Ga4As2BiP (I-4), +1.6% biaxial strain in the (110) plane, other dimensions held
functional: r2SCAN
lowest optical phonon at the zone centre (negative if imaginary): 67.70 cm⁻¹

TiNb2Ru3 (P4/mmm)
functional: r2SCAN
density: 9.718 g/cm³
mean distance to the nearest neighbour: 2.693 Å
lattice constant a: 3.070 Å
lattice constant c: 9.734 Å
mean distance from the Nb site to its 14 nearest neighbours: 2.912 Å

TaSnPtS6 (Cm)
functional: r2SCAN+rVV10
density of states within about 0.2 eV of the Fermi level: 0.405 states/eV per atom

MgVO2 (C2/m), +1% uniaxial strain along [100]
functional: PBEsol+U
net moment: 0.00 μB/atom

ordered ZnS0.6Se0.4 (I-4m2)
functional: r2SCAN+D3(BJ)
remark: doubtful: it includes the strain energy of another functional's geometry
energy of formation: -0.94 eV/atom

Pt4CuAl3 (P4/mmm), on the lattice of Ni4CuAl3
functional: LDA
density of states within about 0.2 eV of the Fermi level: 0.338 states/eV per atom

GeFBr (Pmn2_1)
functional: r2SCAN+rVV10
remark: without LO-TO splitting
top optical phonon: 500 cm-1

CaZnGeH (P4/nmm)
functional: SCAN
remark: doubtful: it includes the strain energy of another functional's geometry
energy of formation: -0.46 eV/atom

rhombohedral Bi2Se3, +1.2% uniaxial strain along [11-20]
functional: r2SCAN+D3(BJ)
lattice constant c: 29.13 Å
density: 7.470 g/cm³
mean distance to the nearest neighbour: 2.894 Å
shortest distance from Bi to its first shell of neighbours: 2.848 Å
longest distance from Bi to its first shell of neighbours: 3.079 Å
mean transverse strain: -0.401 %
measured: unstrained Bi2Se3 (R-3m): a = 4.14, c = 28.59 Å, density 7.7 g/cm³ (293 K)

AgC4N3 (Ima2)
functional: r2SCAN+D3(BJ)
remark: without LO-TO splitting
top optical phonon: 2304 cm-1

AlB7N8 (P3m1), +0.5% biaxial strain in the (0001) plane
functional: PBEsol
remark: without LO-TO splitting
top optical phonon: 1253 cm-1

ordered In0.8Ga0.2Sb (Imm2)
functional: r2SCAN+rVV10
remark: doubtful: it includes the strain energy of another functional's geometry
energy of formation: -0.19 eV/atom

HfV4W (F-43m)
functional: PBEsol
lowest optical phonon at the zone centre (negative if imaginary): 145.4 cm⁻¹
electrons' mean free path at 300 K: 1.695 nm

Cu5Pb (R32)
functional: r2SCAN
bulk modulus: 120 GPa

HfZr3N (Pm-3m)
functional: PBEsol
energy of formation: -0.80 eV/atom

AgAlS2 (Pna2_1)
functional: r2SCAN
highest zone-centre vibration of the computed cell: 461.9 cm⁻¹

Tl2Te (P-3m1)
functional: PBEsol
lowest optical phonon at the zone centre (negative if imaginary): 58.88 cm⁻¹

In2Te (R-3m), at 2 GPa
functional: PBEsol
density of states within about 0.2 eV of the Fermi level: 0.349 states/eV per atom

Nb5Ga (P2/m), +1.5% uniaxial strain along [100]
functional: optPBE-vdW
volume: 17.8 Å³/atom

Ba2Bi2S5 (C2/m)
functional: PBEsol
volume: 29.4 Å³/atom

YPb2 (Cmcm), +1.5% biaxial strain in the (100) plane, other dimensions held
functional: PET-MAD-S 1.6 (machine-learned potential)
lowest optical phonon at the zone centre (negative if imaginary): 26.96 cm⁻¹

TiS (P-6m2), +1.5% shear strain between [1-100] and [0001]
functional: HSE06
computed band gap: 0.00 eV

ordered Cd0.75Zn0.25Te (Amm2), +3% uniaxial strain along [100]
functional: HLE16
computed smallest direct gap: 1.490 eV

RuIrGa2 (P4/mmm)
functional: PBEsol
lattice constant a: 4.236 Å
lattice constant c: 3.011 Å
density: 13.30 g/cm³
mean distance to the nearest neighbour: 2.598 Å

bismuthinite (Bi2S3), -0.75% biaxial strain in the (100) plane
functional: rVV10
lowest optical phonon at the zone centre (negative if imaginary): 17.55 cm⁻¹

Al2BAs3 (I-4m2), at 4 GPa
functional: rSCAN
volume: 18.9 Å³/atom

Ba2SrZn (Cmm2)
functional: r2SCAN
volume: 46.6 Å³/atom

Pb4SSe2Te (R3m), +1.5% biaxial strain in the (11-20) plane
functional: PET-OMat-S (machine-learned potential)
remark: without LO-TO splitting
top optical phonon: 191 cm-1

SnPbTi2O6 (P4mm)
functional: r2SCAN
density: 6.447 g/cm³
mean distance to the nearest neighbour: 1.963 Å
lattice constant a: 3.818 Å

Li2PtH6 (Fm-3m)
functional: mBJ
computed smallest direct gap: 5.263 eV

ZrIrSb (F-43m)
functional: PET-OMAD-S (machine-learned potential)
energy of formation: -0.94 eV/atom

Ga4NP2Bi (Pmm2)
functional: N12
energy of formation: -0.06 eV/atom